r2SCAN on r2SCAN+rVV10 geometries predicts that Si in place of Hf paired with a vacancy of O at the 180° domain wall on (100) in polar orthorhombic (Pca21) Hf0.5Zr0.5O2 (with the tetragonal pattern reversed and the polar layers in register, cations ordered in planes that alternate along c, charge 0, defect at (0, 0, 0) and (0.25, -0.25, 0.25) of the non-polar parent's cell, 3-fold O site, one defect per 51 Å² of wall) (remark: not checked against measurements; the defect partly reverses its neighbours; the wall slides freely from some places) has a binding energy to the wall (positive if they attract) of 0.209 eV.
PBEsol on r2SCAN+rVV10 geometries gives phosphorus substituting for nitrogen at the 180-degree domain wall on (21-30) in wurtzite GaN (IDB* wall with one kink per 2.5 unit cells, moving by kink propagation, q = 0, wall area per defect 87 Å²) (remark: not checked against measurements) a binding energy to the wall (positive if they attract) of 0.029 eV and a size of its energy difference between the two domains of 0.000 eV.